Simulation summary

Formula & Space group & Method & Calculated band gap [eV] \\
\hline
CuBO2 & C2/m, monoclinic & HSE12s & 3.90 \\